Simulation summary

[CCSD(T)//ωB97X-D3(BJ)] I-loss channel forming SbCl2⁻ in DEA to gaseous SbCl2I (remark: not checked against measurements; a ground state's spin is unsure): thermodynamic threshold energy at 0 K = 0.21 eV
[ωB97M-V//ωB97X-D3(BJ)] the gas-phase dissociative ionization e⁻ + Cu(allyl) → Cu⁺ + allyl + 2 e⁻ (remark: not checked against measurements): thermodynamic threshold energy at 0 K = 9.49 eV
[B2GP-PLYP-D3(BJ)//ωB97X-D3(BJ)] dissociative (e,2e) reaction of gas-phase CuCl(OH2) leading to neutral Cu(OH2) and the Cl⁺ ion (remark: not checked against measurements): thermodynamic threshold energy at 0 K = 17.60 eV
[r2SCAN-D4//ωB97X-D3(BJ)] electron-induced ion-pair dissociation of gaseous MoBr(CO)4 into CO⁺ and MoBr(CO)3⁻ (remark: not checked against measurements): thermodynamic threshold energy at 0 K = 11.51 eV
[r2SCAN-D4//ωB97X-D3(BJ)] gas-phase dissociative electron attachment e⁻ + AlH(tBu) → AlH + tBu⁻ (remark: not checked against measurements): thermodynamic threshold energy at 0 K = 1.70 eV
[ωB97M-V//ωB97X-D3(BJ)] the gas-phase dissociative electron attachment e⁻ + ZrF4(SMe2) → ZrF4⁻ + Me2S (remark: not checked against measurements): thermodynamic threshold energy at 0 K = 0.16 eV
[CCSD(T)//ωB97X-D3(BJ)] the gas-phase dissociative ionization e⁻ + MnOF → MnO⁺ + F + 2 e⁻ (remark: not checked against measurements): thermodynamic threshold energy at 0 K = 13.54 eV
[r2SCAN-D4//ωB97X-D3(BJ)] SH⁺ + SbCl2 + 2e⁻ fragmentation channel of gas-phase SbCl2(SH) under electron impact (remark: not checked against measurements): thermodynamic threshold energy at 0 K = 12.91 eV
[CCSD(T)//ωB97X-D3(BJ)] the gas-phase dissociative ionization e⁻ + V(O)Me2 → VMe2⁺ (rearranged) + O + 2 e⁻ (remark: not checked against measurements; a large triples correction): thermodynamic threshold energy at 0 K = 13.51 eV
[B2GP-PLYP-D3(BJ)//ωB97X-D3(BJ)] reaction IrH2(g) + e⁻ → IrH⁺(g) + H(g) + 2e⁻ (remark: not checked against measurements): thermodynamic threshold energy at 0 K = 11.82 eV
[CCSD(T)//ωB97X-D3(BJ)] reaction AsCl2Br(g) + e⁻ → AsClBr⁺(g) + Cl(g) + 2e⁻ (remark: not checked against measurements): thermodynamic threshold energy at 0 K = 11.57 eV
[B2GP-PLYP-D3(BJ)//ωB97X-D3(BJ)] gas-phase dissociative ionization e⁻ + Ru(allyl)I(CO) → RuI(CO)⁺ + allyl + 2 e⁻ (remark: not checked against measurements): thermodynamic threshold energy at 0 K = 11.83 eV